Task: estimate the Boltzmann equation in PET-MAD, on a structure that the potential relaxed and DFT didn't result for SrTh2N2F4 (P-3m1, trigonal) (temperature: 300).
Answer: relative coherence contribution to the lattice thermal conductivity at 300 K (BTE, machine-learned potential) 8 %, proportion of heat-carrying phonon scattering due to 4-phonon interactions at 300 K (Peierls-Boltzmann equation, machine-learning force field) 5 % and MFP below which phonons contribute 50% of κ_lat at 300 K (ML potential, BTE) 9.7 nm

Q: What does Boltzmann equation in PET-MAD, on a structure that the potential relaxed and DFT didn't give for Cs2NbSbO6 (P21/m, monoclinic) (temperature: 300)?
A: The relative coherence contribution to the lattice thermal conductivity at 300 K (BTE, machine-learned potential) is 20 %, the proportion of heat-carrying phonon scattering due to 4-phonon interactions at 300 K (Peierls-Boltzmann equation, machine-learning force field) is 15 % and the MFP below which phonons contribute 50% of κ_lat at 300 K (ML potential, BTE) is 3.6 nm.